When the mean spectrum of 8 random O atoms in amorphous InGaZnO4 of low density (4.75 g/cm³) (defect-free, quenched sample 8, 1 eV broadening, energy scale calibrated to ZnO's measured peak) is calculated with r²SCAN with half a core hole (remark: such values missed their lab check; a learned potential made the glass), the onset of the O K-edge absorption (where the cross-section reaches 0.25 Mb) is 531.52 eV, the centroid of the O K-edge absorption (over 528 to 548 eV) is 538.79 eV and the peak energy of the O K-edge absorption (the only peak) is 538.1 eV.
When the mean spectrum of 64 random O atoms in amorphous Ga-Zn-O with Ga:Zn = 2:1 (defect-free, 1 eV broadening, energy scale calibrated to ZnO's measured peak) is calculated with LAK with a full core hole on r²SCAN geometries (remark: such values missed their lab check; a learned potential made the glass), the onset of the O K-edge absorption (where the cross-section reaches 0.25 Mb) is 532.58 eV, the centroid of the O K-edge absorption (over 528 to 548 eV) is 538.73 eV and the peak energy of the O K-edge absorption (the only peak) is 534.8 eV.
We ran r²SCAN with a full core hole on an O atom (neighbours Ga at 2.02 Å (which has 4 O), In at 2.10 Å (5 O), Ga at 2.20 Å (5 O), In at 2.23 Å (5 O); 2.4 Å from the defect) at an O vacancy (charge 0; the missing O was bonded to 3 In and 1 Ga; nearest metals Ga at 1.8 Å, In at 2.0 Å, In at 2.0 Å, In at 2.8 Å and In at 3.6 Å) in amorphous In-Ga-O with In:Ga = 1:2 (1 eV broadening, energy scale calibrated to ZnO's measured peak) (remark: such values missed their lab check; a learned potential made the glass) and found that its onset of the O K-edge absorption (where the cross-section reaches 0.25 Mb) is 531.58 eV, its centroid of the O K-edge absorption (over 528 to 548 eV) is 538.24 eV, its peak energy of the O K-edge absorption (1st of 3 peaks) is 533.2 eV, its peak energy of the O K-edge absorption (2nd of 3 peaks) is 540.7 eV and its peak energy of the O K-edge absorption (3rd of 3 peaks) is 544.3 eV.